First-principles data

compound; symmetry; functional; Reuss bulk modulus at 300 K by PBEsol [GPa]
YThCTe; R3m; PBEsol, Reuss's bound at 300 K; 96
PbTb₂C; P6₃/mmc, no. 194; PBEsol, Reuss's bound at 300 K; 75.5
Be₁₇Ti₂; R3̄m, no. 166; PBEsol, Reuss's bound at 300 K; 122.9
Ti₂CH; P3m1, no. 156; PBEsol, Reuss's bound at 300 K; 160
Mg₂YbEr; P4/mmm, no. 123; PBEsol, Reuss's bound at 300 K; 34.9
LaB₂C₄; Cmmm, no. 65; PBEsol, Reuss's bound at 300 K; 124
RuLaSi₃; I4mm, no. 107; PBEsol, Reuss's bound at 300 K; 120.7
PdAs₂; Pnnm, no. 58; PBEsol, Reuss's bound at 300 K; 118